Calculated properties

We ran HSE06-D3(BJ)//r²SCAN+rVV10 on the reaction [C4H9S]* + Ru(tmm)(CO)3 → [C4H9S]Ru(tmm)(CO)2* + CO (Ru(tmm)(CO)3 = tricarbonyl(trimethylenemethane)ruthenium) at a full inhibitor layer of butanethiol (bound by BuSH → C4H9S* + H*; 0.8 per nm²) on bare amorphous HfO₂ surface (surface cell area 1.19 nm²) (remark: not checked against measurements; an unconfirmed saddle; one patch of a glass that a learned potential made) and found that its apparent activation energy relative to the separated reactants is 0.56 eV and its activation barrier relative to the adsorbed state is 1.78 eV.